Simulation summary

DFT (r2SCAN) gives titanium vanadium selenide (TiV2Se4) (C2/m, no. 12) (at 600 K) a median mean free path of heat-carrying phonons of 15 nm, a median velocity of the phonons responsible for heat conduction of 2.5 km/s and a τ_median of heat-conducting phonons of 5.4 ps.
DFT (r2SCAN) gives ZnPdO3 (R-3) (at 600 K) a median mean free path of heat-carrying phonons of 24 nm, a median velocity of the phonons responsible for heat conduction of 3.2 km/s and a τ_median of heat-conducting phonons of 6.3 ps.
DFT (r2SCAN) predicts that AlLaO6Te (P-31c, no. 163) (at 600 K) has a median mean free path of heat-carrying phonons of 11 nm, a median velocity of the phonons responsible for heat conduction of 2.9 km/s and a τ_median of heat-conducting phonons of 4.1 ps.
DFT (r2SCAN) predicts that barium zinc oxide (BaZnO2) (Pnma, no. 62) (at 300 K) has a median mean free path of heat-carrying phonons of 27 nm, a median velocity of the phonons responsible for heat conduction of 2.1 km/s and a τ_median of heat-conducting phonons of 11 ps.
r2SCAN+rVV10 gives strontium bismuth fluoride (Sr5Bi3F) (I4/mcm, no. 140) (at 300 K) a median mean free path of heat-carrying phonons of 11 nm, a median velocity of the phonons responsible for heat conduction of 1.6 km/s and a τ_median of heat-conducting phonons of 7.0 ps.
DFT (r2SCAN) gives lanthanum titanium oxide (La2Ti4O11) (C2/c, no. 15) (at 300 K) a median mean free path of heat-carrying phonons of 22 nm, a median velocity of the phonons responsible for heat conduction of 3.2 km/s and a τ_median of heat-conducting phonons of 7.6 ps.
DFT (r2SCAN) predicts that tungsten germanide (WGe2) (Pnma, no. 62) (at 300 K) has a median mean free path of heat-carrying phonons of 45 nm, a median velocity of the phonons responsible for heat conduction of 2.8 km/s and a τ_median of heat-conducting phonons of 17 ps.
r2SCAN+U gives olivine-type CaGeMnO4 (at 300 K) a median mean free path of heat-carrying phonons of 45 nm, a median velocity of the phonons responsible for heat conduction of 3.1 km/s and a τ_median of heat-conducting phonons of 12 ps.